DFT results

AlCo3Mn2 (Cmmm), Al–Mn exchange defect, charge: 0 by DFT-r2SCAN → energy to exchange two nearby atoms 0.15 eV
MoCa3O6 (P21/c), Ca–Mo exchange defect, charge: 0 by DFT-r2SCAN → energy to exchange two nearby atoms 3.82 eV
IrGe (Pnma), Ge–Ir exchange defect, charge: 0 by DFT-r2SCAN → energy to exchange two nearby atoms 2.89 eV
Sn2Zn2Ba (P4/nmm), Sn–Zn exchange defect, charge: 0 by DFT-r2SCAN → energy to exchange two nearby atoms 0.66 eV
Cu4O(PO4)2 (P-1), O and P on each other's sites, charge: 0 by DFT-r2SCAN (remark: ends as another defect, in which an exchanged atom lies far from the site that it was given) → energy to exchange two nearby atoms 10.03 eV
SrGeTeO6 (P312), Ge–Te exchange defect, charge: 0 by DFT-r2SCAN → energy to exchange two nearby atoms 1.28 eV
Ba2Cu2O3 (C2/m), Ba and Cu on each other's sites, charge: 0 by DFT-r2SCAN (remark: ends as another defect, in which an exchanged atom lies far from the site that it was given) → energy to exchange two nearby atoms 1.79 eV
B2 CoHf (Pm-3m), Co–Hf exchange defect, charge: 0 by DFT-r2SCAN → energy to exchange two nearby atoms 3.63 eV
Ti4C3N (R-3m), C–N exchange defect, charge: 0 by DFT-r2SCAN → energy to exchange two nearby atoms -0.16 eV
IrO2 (P42/mnm), Ir–O exchange defect, charge: 0 by DFT-r2SCAN → energy to exchange two nearby atoms 6.94 eV
AlMoO3 (P21/m), Al and Mo on each other's sites, charge: 0 by r2SCAN+U → energy to exchange two nearby atoms 2.05 eV
Zr3Te (P42/n), Te and Zr on each other's sites, charge: 0 by DFT-r2SCAN → energy to exchange two nearby atoms 2.64 eV
chalcopyrite CdSnP2 (I-42d), Cd and Sn on each other's sites, charge: 0 by r2SCAN+rVV10 → energy to exchange two nearby atoms 0.97 eV
awaruite (Ni3Fe), Fe–Ni exchange defect, charge: 0 by DFT-r2SCAN → energy to exchange two nearby atoms 0.74 eV
Bi2IrO6 (Pc), Bi and Ir on each other's sites, charge: 0 by DFT-r2SCAN → energy to exchange two nearby atoms 1.59 eV